DFT results

* tetragonal sodium tetrahydroaluminate in P4_2/nmc, #137: PBEsol average electron effective mass 0.63 mₑ
* monoclinic GeSi2N4 in Pm, #6, -3% biaxial strain in the (100) plane, other dimensions held: PBE+D3 average electron effective mass 0.64 mₑ
* monoclinic Na4GeO3 in Cc, #9: PBEsol average electron effective mass 1.67 mₑ
* monoclinic SiCO4 in C2, #5, at 7.5 GPa: PBEsol (remark: doubtful) average electron effective mass 4.21 mₑ
* In2NiF4 in I4/mmm: r2SCAN (remark: not the ground state; doubtful) average electron effective mass 0.59 mₑ
* fluorite-type strontium dichloride, -1% biaxial strain in the (001) plane: r²SCAN+D3(BJ)-ATM (remark: doubtful) average electron effective mass 0.72 mₑ
* defect chalcopyrite HgGa2Se4 in I-4: PBE+U average electron effective mass 0.11 mₑ
* monoclinic La2YAlO6 in C2/m, #12, on the lattice of La2ScAlO6: PBEsol average electron effective mass 0.99 mₑ
* orthorhombic lead(II) zirconate in Pnma, #62: PBEsol average electron effective mass 0.38 mₑ
* hexagonal PbFCl in P6_3/mmc, #194, +1% uniaxial strain along [0001], other dimensions held: PBE average electron effective mass 0.60 mₑ
* orthorhombic ordered W0.75Mo0.25S2 in Pmm2, #25, +0.8% biaxial strain in the (010) plane: PBE+D3(BJ) (remark: doubtful) average electron effective mass 0.63 mₑ
* Sn3Ge3N8 in Pm, -1% biaxial strain in the (001) plane: PBEsol average electron effective mass 0.17 mₑ
* orthorhombic TiGe3O8 in Immm, #71, on the lattice of TiSi3O8: PBE (remark: doubtful) average electron effective mass 1.42 mₑ
* monoclinic Li6NbAsO8 in P2, #3, +1% uniaxial strain along [010]: vdW-DF-C09 average electron effective mass 1.32 mₑ
* tetragonal Ga2AlP3 in I-4m2, #119, on the lattice of Ga2AlAs3: LDA average electron effective mass 0.09 mₑ
* monoclinic Cd6ZnS7 in Cm, #8: PBE average electron effective mass 0.13 mₑ